compound	symmetry	theory	remark	formation enthalpy [eV/atom]
TaZr2N3	I4/mmm, #139	PET-OMat-S (machine-learned potential)	-	-1.51
Li4FeCo3O8	R-3m, #166	LDA	doubtful: it includes the strain energy of another functional's geometry	-1.87
GaAlWO6	P-421m, #113	LDA	doubtful: it includes the strain energy of another functional's geometry	-2.67
HgGaTe2	P-6m2, #187	r2SCAN+D3(BJ)	doubtful: it includes the strain energy of another functional's geometry	-0.12
NaAgGeS3	P21, #4	r2SCAN+D3(BJ)	doubtful: it includes the strain energy of another functional's geometry	-0.68
La2ScTa	Pmm2, #25	SCAN	doubtful: it includes the strain energy of another functional's geometry	0.49
KZn2Ga2	P4/nmm, #129	rSCAN	doubtful: it includes the strain energy of another functional's geometry	-0.03
MgCdZn2Te4	P3m1	WC	-	-0.41
HfZrNb2O8	Amm2	r²SCAN	-	-3.20
Ga3B2P3Sb2	R3m	r²SCAN	doubtful: it includes the strain energy of another functional's geometry	-0.02
HfNb2C2Si	P3m1, #156	PBE	-	-0.62
WGe2	I4/mmm	PET-MAD-S 1.6 (machine-learned potential)	-	0.13